Computed values

B20 osmium monosilicide, temperature: 300, doping: 20 by r2SCAN's bands with HSE06's correction to the gap (without spin-orbit coupling) => calculated Eg of the input bands (negative values indicate overlap) 1.13 eV